Simulation summary

compound	symmetry	system	theory	remark	substitution energy [eV]
Cr3Si-type trimolybdenum silicide	-	molybdenum-site iridium, sublattice concentration 1/24	GGA-PBEsol	-	0.95
orthorhombic perovskite lanthanum gallium oxide	-	gallium-site aluminum, sublattice concentration 1/8	r²SCAN+rVV10	-	-3.15
tetragonal SrLaRu2Ge2	P4mm	germanium-site gallium (site 1 of 2), sublattice concentration 1/8	optB88-vdW	doubtful: it includes the strain energy of another functional's geometry	0.39
Cu6Zn	R-3	Hg substituting for Zn, 1 in 4	HSE	-	0.62
orthorhombic magnesium difluoride	Pbcn	magnesium-site bismuth, sublattice concentration 1/8	HSE	-	7.48
tetragonal Ba2Bi	I4/mmm	bismuth-site arsenic, sublattice concentration 1/10	r²SCAN	-	-0.05
HfRhPtAl	I-4m2	Sc substituting for Hf, 1 in 8	HSE	-	-0.43
Mg2Pt3Ga2	R-3m	Al substituting for Ga, 1 in 14	PET-OMat-S (machine-learned potential)	-	-0.71
monoclinic ordered In0.25Ga0.5Al0.25As	Pm	gallium-site germanium (site 2 of 2), sublattice concentration 1/8	GGA-PBEsol	doubtful	0.99
Mg2RuGa	P63/mmc	Co substituting for Ru, 1 in 8	GGA-PBEsol	-	0.32
tetragonal ordered BaIn0.5Ga1.5Ge2	P-4m2	indium-site zinc, sublattice concentration 1/4	r²SCAN+rVV10	doubtful	-0.25
orthorhombic Sr2PtZn7	C222	zinc-site nickel (site 4 of 5), sublattice concentration 1/21	MACE-MPA-0 (machine-learned potential)	doubtful: it relaxed to a cell whose proportions differ from the given one's by over 8%	0.00
cubic Ag4InBi	F-43m	indium-site aluminum, sublattice concentration 1/4	r²SCAN+D3(BJ)	doubtful: it includes the strain energy of another functional's geometry	0.74
α-tin(II) oxide	-	tin-site phosphorus, sublattice concentration 1/16	optB88-vdW	doubtful: it includes the strain energy of another functional's geometry	1.18
IrIn6	P4/mmm	Ni substituting for Ir, 1 in 4	MACE-MPA-0 (machine-learned potential)	-	0.29
orthorhombic La2Rh5B4	Fmmm	rhodium-site gold (site 1 of 3), sublattice concentration 1/15	GGA-PBEsol	-	1.82